β-Si$_3$N$_4$(0001) (6.0 OH/nm², 6.0 NH/nm²), ordered monolayer of the aminosilane C15H35NOSi (O-H* + R-SiMe2(NMe2) → O-SiMe2R* + HNMe2, R = 11-hydroxyundecyl), 1-molecule cell, 2 molecules/nm²; rev-vdW-DF2; number of gauche bonds in the tails 0 per cell; mean number of bonds to the surface 1 per molecule; bond length from the molecule's Si to the surface's O 1.68 Å
rhombohedral LaAlO3 (R-3c), Mg on Al's site, net spin 1 μB at charge 0 and 0 μB at charge -1; HISS (remark: this method missed its lab check); transition level above valence band (0/-1) 0.63 eV; transition level below conduction band (0/-1) 5.53 eV
gas-phase dissociative ionization e⁻ + Hf(NMe2)(OH)3 → Hf(OH)3 + NMe2⁺ (rearranged) + 2 e⁻; r²SCAN-D4//ωB97X-D3(BJ) (remark: not checked against measurements); thermochemical threshold energy at 0 K 9.72 eV
gas-phase conversion of PtF$_6$ to Pt(NH$_2$NH)F$_5$ via protonolysis by N$_2$H$_4$ with release of HF; ωB97M-V//ωB97X-D3(BJ); Eckart tunneling factor at the highest transition state (100 °C) 1; Eckart tunneling factor at the highest transition state (200 °C) 1; Eckart tunneling factor at the highest transition state (300 °C) 1; Eckart tunneling factor at the highest transition state (400 °C) 1
MoF$_5$ on Si-terminated Mo$_3$Si(110) with 5.2 I atoms per nm² preadsorbed, slab cell with a surface area of 1.35 nm²; optB88-vdW//rev-vdW-DF2 (remark: the same calculation in rev-vdW-DF2 missed its lab check on clean surfaces); adsorption energy (negative if bound) -2.23 eV
AlCl adsorbed on the Rh(100) surface; rev-vdW-DF2 (remark: this method missed its lab check on binding energies); harmonic free energy of adsorption at 10 Pa (200 °C) -2.60 eV; harmonic free energy of adsorption at 10 Pa (300 °C) -2.36 eV; harmonic free energy of adsorption at 10 Pa (400 °C) -2.13 eV
AuCu (P4/mmm, #123), cleavage on the (100) plane, tetragonal L1_0, initial layer spacing d = 2.01 Å across the cleavage plane, two mixed Cu/Au-terminated surfaces; RPBE on rescaled r²SCAN geometries (remark: not checked against measurements); relaxed work of separation (both faces together, in the 1×1 cell) 1.737 J/m²; rigid work of separation (both faces together, unrelaxed) 1.768 J/m²; peak traction (in rigid separation, estimated at r2SCAN's peak opening) 14.4 GPa
a free-standing (011) film of 8 cation layers cut from polar orthorhombic (Pca21) Hf0.5Zr0.5O2, polar axis c, Hf and Zr in alternate planes, with 1 × (O added as a peroxide) on each face per 37 Å² cell, faces named by its polarization as cut; PBEsol on r²SCAN+rVV10 geometries (remark: not checked against measurements; the film left that phase as it relaxed, and what it became depends on the search); excess energy per surface area (mean of both faces, relative to the crystal and free O2 at 0 K) 1.272 J/m²; energy relative to the bulk monoclinic (P21/c) phase and free O2 at 0 K 427.3 meV per cation; vacuum level at the polarization's positive face minus that at its negative face 0.01 eV
clean (110) face of InSb, reaction Si2H6(g) → SiH3* + SiH3* (dissociative adsorption; SiH3 goes to the In atom and SiH3 to the Sb atom) at two bonded surface atoms (bare In and bare Sb), in-plane supercell area 1.80 nm²; transition-state theory on ωB97M-V//r²SCAN+rVV10 (remark: r2SCAN+rVV10 missed its lab check on barriers); log10 of the rate of crossing the barrier in s⁻¹ (from the gas at 1 Torr, per free site, 300 °C) -9.3; log10 of the rate of crossing the barrier in s⁻¹ (from the gas at 1 Torr, per free site, 400 °C) -7.5; log10 of the rate of crossing the barrier in s⁻¹ (from the gas at 1 Torr, per free site, 500 °C) -6.2; log10 of the rate constant of crossing the barrier in s⁻¹ (from the adsorbed state, 300 °C) -3.8; log10 of the rate constant of crossing the barrier in s⁻¹ (from the adsorbed state, 400 °C) -1.4; log10 of the rate constant of crossing the barrier in s⁻¹ (from the adsorbed state, 500 °C) 0.4
gaseous SeH(CF3), name: hydrido(trifluoromethyl)selenium; G0W0@ωB97X-D3(BJ)//ωB97X-D3(BJ) (remark: not checked against measurements); binding energy of occupied level 8 (counted from the highest, with levels of like energy grouped) 20.6 eV; binding energy of occupied level 9 (counted from the highest, with levels of like energy grouped) 22.9 eV; binding energy of occupied level 10 (counted from the highest, with levels of like energy grouped) 24.8 eV; binding energy of occupied level 11 (counted from the highest, with levels of like energy grouped) 38.6 eV; binding energy of occupied level 12 (counted from the highest, with levels of like energy grouped) 41.2 eV
Ta(CH$_3$)$_3$Cl$_2$* → Ta(CH$_2$)(CH$_3$)$_2$Cl$_2$* + H* on the Al-terminated Al$_3$Ta(110) surface with 5.0 C$_2$H$_5$/nm² preadsorbed, slab cell with a surface area of 1.4 nm²; rev-vdW-DF2 (remark: the layer rearranges into a higher form than its reference, and a lower one may exist; a lower path may have been missed); C-H distance in the transition state (breaking bond) 1.63 Å; magnitude of the transition state's imaginary frequency (rigid slab) 1329 cm-1; net Bader charge on the adsorbate in the transition state -1.02 e; zero-point correction to the forward barrier -0.19 eV
Al$_2$SbAs (P$\bar{4}$m2, #115), La$_{\mathrm{Al}}$ defect, ordered alloy, chemical potentials referenced to the elemental phases; r²SCAN+rVV10 with HSE06 band edges (remark: not converged with the cell's size; not checked against measurements); formation energy with Fermi level in mid gap -0.21 eV; most stable charge with Fermi level in mid gap 0.00 e
clean ZnO(10$\bar{1}$0) surface (wurtzite, B4), reaction InMe3 → InMe2* + Me* (dissociative adsorption), in-plane supercell area 1.34 nm²; RPBE//r²SCAN+rVV10 (remark: not checked against measurements); adsorption energy before reaction (negative if bound) -0.66 eV; reaction energy (from the separated reactants to the product) -0.58 eV
WOCl$_4$* on N(CH$_3$)$_2$-precovered Si-terminated t-WSi$_2$(112) (3.2 N(CH$_3$)$_2$ per nm²), slab cell with a surface area of 1.24 nm²; rev-vdW-DF2 (remark: this method missed its lab check on clean surfaces; an adsorbed state may be short-lived); change in adsorption energy from the clean surface (positive if weaker) 0.13 eV
a 6-layer stack of MoS2 in AbA CaC AbA CaC AbA BcB stacking, sites lettered from the bottom, anions in capitals; HSE06 on r²SCAN+rVV10 geometries (remark: not checked against measurements); valence band maximum relative to the vacuum above (at Γ) -5.809 eV; share of the valence band maximum on layer 1 from the bottom 3 %; share of the valence band maximum on layer 2 from the bottom 13 %; share of the valence band maximum on layer 3 from the bottom 28 %; share of the valence band maximum on layer 4 from the bottom 29 %; share of the valence band maximum on layer 5 from the bottom 22 %
gas-phase ion-pair formation e⁻ + Zr(OMe)4(NHMe2) → Zr(OMe)3(NHMe2)⁺ + OCH3⁻ + e⁻; r²SCAN-D4//ωB97X-D3(BJ) (remark: not checked against measurements); thermochemical threshold energy at 0 K 7.39 eV